Computed values

Within PBEsol, Si4GeSn3 (space group Pmm2) (at 0.5 GPa) is found to have a volume per atom of 25 A^3/atom. GaZn2AgTe4 (space group I-42m) was studied in optPBE-vdW, where its orientationally averaged effective hole mass (harmonic average) equals 0.140 m_0. γ-WO3 (+3% uniaxial strain along [010], other dimensions held) was studied in HSE06, where its calculated direct band gap equals 2.956 eV, its strain energy equals 4.820 meV per atom and its stress along the uniaxial loading direction (positive for tension) equals 4.054 GPa. When unstrained WO3 (P21/c) is measured, the smallest direct gap is 3.5 eV (direct optical gap, photoelectrochemical). TaB2F8 (space group C2/m) was studied in HSE06+D3(BJ), where its mean density of states in a window of roughly ±0.4 eV centred on E_F equals 0.254 states/eV per atom. Within r2SCAN, ScRhCuMg (space group F-43m) is found to have a heat of formation of -0.5 eV atom⁻¹. Ag2SrSiS3Se (space group P1) was studied in PET-MAD-S 1.6 (machine-learned potential), where its heat of formation equals -1.0 eV atom⁻¹. AlBr2I (space group P-1) (at 2 GPa) was studied in DD-PBE0, where its calculated E_g equals 5.1 eV. Within HSE06, W2SiGe (space group Cmmm) is found to have a calculated E_g of 0.0 eV.